DFT results

[r2SCAN+rVV10//rev-vdW-DF2] dissociation of adsorbed RuOF4 into adsorbed RuF4 and O on H-precovered Ru(0001) (11.8 H atoms per nm²), 1.02 nm² cell (remark: the same calculation in rev-vdW-DF2 missed its lab check on clean surfaces' barriers): activation energy from the adsorbed reactant = 0.32 eV, Ea,app (from the gas-phase reactant) = -3.33 eV, ΔΔE_TS (covered − clean, each vs. gas phase) = 2.04 eV
[rev-vdW-DF2] the reaction AlH(CH3)2* → AlH(CH3)* + CH3* on Al/Sc-terminated Al3Sc(111) precovered with 2.5 (MeCp) per nm², 2.03 nm² cell (remark: this method missed its lab check on clean surfaces' barriers; the surface itself rearranges; the layer rearranges into a higher form than its reference, and a lower one may exist; may include a further rebuilding of the surface): activation energy from the adsorbed reactant = 0.55 eV
[optB88-vdW//rev-vdW-DF2] the reaction SiH2Cl2* → SiHCl2* + H* on Si-terminated IrSi(011) (axes b < a < c) precovered with 19.1 Ir per nm², 1.57 nm² cell (remark: the same calculation in rev-vdW-DF2 missed its lab check on clean surfaces' barriers; the surface itself rearranges; it may split as it lands; the saddle is mainly another motion than the bond's breaking): activation energy from the adsorbed reactant = 0.09 eV
[r2SCAN+rVV10//rev-vdW-DF2] the reaction Ir(MeCp)(chd)* → Ir(cyclo[CH2CHCHCHCHCH])(MeCp)* + H* on Ir(211) precovered with 7.7 CO per nm², 1.82 nm² cell, chd: 1,3-cyclohexadiene (remark: the same calculation in rev-vdW-DF2 missed its lab check on clean surfaces' barriers; an adsorbate's ring lies on the surface, and has nearly left its metal; the top lies below the separated reactants or products): activation energy from the adsorbed reactant = -0.17 eV
[rev-vdW-DF2] reaction MoCp2* → Mo(cyclo[CCHCHCHCH])(Cp)* + H* on Mo/Si-terminated tetragonal MoSi2(110) (remark: this method missed its lab check): activation energy from the adsorbed reactant = 0.38 eV
[RPBE//rev-vdW-DF2] MoI3* → MoI2* + I* on the Si-terminated Mo5Si3(110) surface (remark: close to its periodic image, so may depend on the cell's size; the barrier may be too low, as DFT didn't follow the whole path): activation energy from the adsorbed reactant = 0.38 eV
[rev-vdW-DF2] the reaction RhO(hfac)* → Rh(hfac)* + O* on Rh(211), hfac: hexafluoroacetylacetonate (remark: this method missed its lab check): activation energy from the adsorbed reactant = 0.50 eV
[RPBE//rev-vdW-DF2] reaction Cu(hfac)(cod)* → Cu(cyclo[CCH2CH2CHCHCH2CH2CH])(hfac)* + H* on Al-terminated θ-CuAl2(001) precovered with 15.9 Al per nm², 1.83 nm² cell, cod: 1,5-cyclooctadiene, hfac: hexafluoroacetylacetonate (remark: the surface itself rearranges): activation energy from the adsorbed reactant = 1.94 eV, Ea,app (from the gas-phase reactant) = 1.07 eV
[optB88-vdW//rev-vdW-DF2] HfNF2* → HfF2* + N* on the Hf/N-terminated HfN(100) surface (remark: the same calculation in rev-vdW-DF2 missed its lab check; the saddle has no imaginary mode on a rigid slab; a much lower path may exist): activation energy from the adsorbed reactant = 2.82 eV
[optB88-vdW//rev-vdW-DF2] reaction Co(acac)2* → Co(acac)* + acac* on Si-terminated CoSi2(111) precovered with 5.4 Cl per nm², 1.49 nm² cell, acac: acetylacetonate (remark: the same calculation in rev-vdW-DF2 missed its lab check on clean surfaces' barriers; a lower path may have been missed; DFT didn't follow the whole path): activation energy from the adsorbed reactant = 0.28 eV, Ea,app (from the gas-phase reactant) = -2.59 eV
[rev-vdW-DF2] ScI2_ad → ScI_ad + I_ad on the (010) facet of ScSi terminated by both Sc and Si (axis lengths c < a < b) (remark: this method missed its lab check): activation energy from the adsorbed reactant = 0.93 eV
[RPBE//rev-vdW-DF2] CO2* → CO* + O* on Si-terminated tetragonal WSi2(112) with 12.9 O/nm² preadsorbed, 1.24 nm² cell (remark: the surface itself rearranges; the layer rearranges into a higher form than its reference, and a lower one may exist; may include a further rebuilding of the surface; the reactant is unbound in this method, so this means little): activation energy from the adsorbed reactant = 1.26 eV
[optB88-vdW//rev-vdW-DF2] bond scission of adsorbed CH3C(CH2)OH that gives CH3C(CH2)O* and H* on platinum (111) (remark: the same calculation in rev-vdW-DF2 missed its lab check): activation energy from the adsorbed reactant = 0.69 eV, Ea,app (from the gas-phase reactant) = -0.82 eV
[r2SCAN+rVV10//rev-vdW-DF2] cyclo[C(CH2CH3)CH2CH2CH2CH2]* → cyclo[C(CH2CH3)CH2CH2CH2CH]* + H* on the Al-terminated (100) surface of NiAl (remark: the same calculation in rev-vdW-DF2 missed its lab check): activation energy from the adsorbed reactant = 1.08 eV
[optB88-vdW//rev-vdW-DF2] the reaction MoCp2Cl2* → MoCp2Cl* + Cl* on Mo(110) precovered with 11.4 Si per nm², 1.75 nm² cell (remark: the same calculation in rev-vdW-DF2 missed its lab check on clean surfaces' barriers; the surface itself rearranges): activation energy from the adsorbed reactant = 0.20 eV
[r2SCAN+rVV10//rev-vdW-DF2] reaction NiCp(NO)* → Ni(cyclo[CCHCHCHCH])(NO)* + H* on Ni/Si-terminated NiSi(010) (axes b < a < c) (remark: the same calculation in rev-vdW-DF2 missed its lab check): activation energy from the adsorbed reactant = 1.40 eV, Ea,app (from the gas-phase reactant) = -1.92 eV
[r2SCAN+rVV10//rev-vdW-DF2] surface reaction SiH2I2* → SiHI2* + H* over PtSi(011), Si-terminated, axes b < a < c, with a preadsorbed Pt density of 17.7 per nm², 1.58 nm² cell (remark: the same calculation in rev-vdW-DF2 missed its lab check on clean surfaces' barriers; an adsorbed state may be short-lived; it may split as it lands; the saddle is mainly another motion than the bond's breaking): activation energy from the adsorbed reactant = 0.01 eV
[rev-vdW-DF2] the reaction AlCpCl2* → AlCl2* + (Cp)* on Al-terminated D023-ZrAl3(110) (remark: this method missed its lab check): activation energy from the adsorbed reactant = 0.35 eV, Ea,app (from the gas-phase reactant) = -2.00 eV
[RPBE//rev-vdW-DF2] surface reaction HCl(a) → Cl(a) + H(a) over Si-terminated Mo3Si(110) precovered by Cl at 8.9 per nm², 1.35 nm² cell (remark: the layer rearranges into a higher form than its reference, and a lower one may exist): activation energy from the adsorbed reactant = 1.96 eV, reverse activation barrier from the separately adsorbed products = 1.14 eV, Ea,app (from the gas-phase reactant) = 1.96 eV
[RPBE//rev-vdW-DF2] CH3* → CH2* + H* on the Al-terminated Ni2Al3(10-11) surface: activation energy from the adsorbed reactant = 1.50 eV
[RPBE//rev-vdW-DF2] the reaction Ni(CO)4* → Ni(CO)3* + CO* on Ni-terminated δ-Ni2Si(100) (axes b < a < c) precovered with 3.8 CO per nm², 1.05 nm² cell (remark: the layer rearranges into a higher form than its reference, and a lower one may exist; it may split as it lands; only an estimate, as no saddle converged): activation energy from the adsorbed reactant = 0.06 eV
[RPBE//rev-vdW-DF2] formation of Co(CO)3* and CH2CHCH2* from Co(CH2CHCH2)(CO)3* on the Co/Si-terminated (100) facet of CoSi already carrying 14.1 Si adatoms per nm², 1.56 nm² cell (remark: the surface itself rearranges; the barrier may be far too high, as the path may not begin at the reactant's lowest pose; DFT didn't follow the whole path; the reactant is unbound in this method, so this means little): activation energy from the adsorbed reactant = 0.73 eV
[rev-vdW-DF2] Si2H6* dissociation to 2 SiH3* on Si-terminated C54-phase TiSi2(111) with a CH3 coverage of 10.3 nm⁻², 1.36 nm² cell (remark: this method missed its lab check on clean surfaces' barriers; the surface itself rearranges; the layer rearranges into a lower form than its reference; an adsorbed state may be short-lived; the layer has a lower arrangement that the search missed; the barrier may be too high, as the path starts above the reactants' lowest state; the program warned about an electronic state; counts from the reactant's rearranged layer; the top may be too high, as its layer is in a higher form than the reactant's; may include a further rebuilding of the surface; the barrier may be too low, as DFT didn't follow the whole path): activation energy from the adsorbed reactant = 3.50 eV
[optB88-vdW//rev-vdW-DF2] SiCl4* → SiCl3* + Cl* on Ru/Si-terminated CsCl-type RuSi(110) with 12.3 F/nm² preadsorbed, 0.97 nm² cell (remark: the same calculation in rev-vdW-DF2 missed its lab check on clean surfaces' barriers; the surface itself rearranges; the layer rearranges into a lower form than its reference; an adsorbed state may be short-lived; the layer has a lower arrangement that the search missed; counts from the reactant's rearranged layer; the top may be too high, as its layer is in a higher form than the reactant's; may include a further rebuilding of the surface; only an estimate, as no saddle converged; DFT didn't follow the whole path): activation energy from the adsorbed reactant = 3.62 eV